crystal & system & method & remark & d(N–H) [Å] & d(N–Si) [Å] & bond length between surface N and adsorbate Si [Å] & H···N distance as donor D in D–H···N [Å] \\
\hline
β-Si3N4(0001) with 6.0 NH2 and 6.0 NH per nm² & surface N atom (bonded to H and Si, and to Si of the adsorbate; donating an H bond to N; level with the adsorbate-free surface's top heavy atom) beside the adsorbed product of the step N-H* + Si(OEt)4 → N-Si(OEt)3* + EtOH, coverage 0.67 per nm² & r2SCAN+rVV10 & the product may have lower forms & 1.02 & 1.73 & 1.69 & 1.99 \\